Computed values

PET-MAD-S 1.6 (machine-learned potential) run on La₂Sb (space group I4/mmm, no. 139), (100) slab, 6.9 Å film finished: γ_surf = 0.9 J/m^2
hybrid DFT (HSE06) run on Y₄Ir₂Pd (space group C2/m, no. 12) finished: near-Fermi-level density of states (DOS, window half-width ≈ 0.4 eV) = 0.430 states/eV per atom
hybrid DFT (HSE06) run on RaGaAs (space group P3m1, no. 156) finished: theoretical Eg = 0.6 eV
SevenNet-l3i5 (machine-learned potential) run on TiCuNi₄ (space group R3m, no. 160) finished: average volume per atom = 12 Å³/atom
r2SCAN+SOC run on Ba4PtP (space group C2/c), (001) surface, 6.3 Å film (remark: doubtful: it includes the strain energy of another functional's geometry) finished: γ_surf = 0.3 J/m^2
rVV10 run on CuAsO₂ (space group P-1, no. 2) (remark: without LO-TO splitting) finished: highest-frequency Γ mode without LO–TO splitting = 700 cm⁻¹
DFT (r2SCAN) run on CaRuAsF (space group P4/nmm, no. 129), (100) slab, 4.0 Å film finished: EA = 3.9 eV
vdW-DF-cx run on Cu2SnTe3 (space group Cm), I substituting for Te (next to 3 Cu and 1 Sn), 1 in 15 finished: near-Fermi-level density of states (DOS, window half-width ≈ 0.4 eV) = 0.290 states/eV per atom